Formula & Space group & System & Theory & Remark & Result \\
\hline
rhombohedral Mn5Al8 & - & lithium-for-aluminum substitution (next to 7 Al and 5 Mn), site fraction 1/16 & DFT-PBEsol & doubtful: the cells may be in different spin or electronic states, so their differences needn't come from the stated change & spin polarisation near the Fermi level -16.71 %; net spin moment of the cell 4.304 μB; largest spin moment on one atom 1.364 μB \\
monoclinic Cs3RbAu2Sb2 & Pm & phosphorus-for-antimony substitution (site 2 of 2), site fraction 1/8 & DFT-HSE06 & - & calculated widest gap near the Fermi level 1.565 eV; calculated gap between filled and empty levels 1.565 eV \\